Cd₅Ni₄Pd₂Zn (I4/mmm) by DFT-PBEsol → volume 14.6 Å³/atom
LaPdZnSi2 (I-4m2) by optB88-vdW → density of states within about 0.2 eV of the Fermi level 0.250 states/eV per atom
Au₃Pt (C2/m) by optB88-vdW → lowest optical phonon at the zone centre (negative if imaginary) 63.40 cm⁻¹
Pt₂Ta (Cmcm), +3% shear strain between [001] and [100] by PET-MAD-S 1.6 (machine-learned potential) → energy relative to the unstrained cell 4.828 meV/atom, shear stress 3.181 GPa
MgZn3Se2Te2 (P3m1), -1.2% biaxial strain in the (0001) plane by DFT-r2SCAN (remark: without LO-TO splitting) → highest zone-center phonon 312 cm-1
CsO₂Tl (R3m) by DFT-HSE06 → calculated smallest direct gap 2.230 eV
Pb₅SiSn₂ (R3m) by SCAN+rVV10 (remark: doubtful: it includes the strain energy of another functional's geometry) → energy of mixing from SnSi3 and SnPb3 in the R3m structure 91.01 meV/atom
Hf2ZrN (Cmmm) by MACE-MPA-0 (machine-learned potential) → volume 17.7 Å³/atom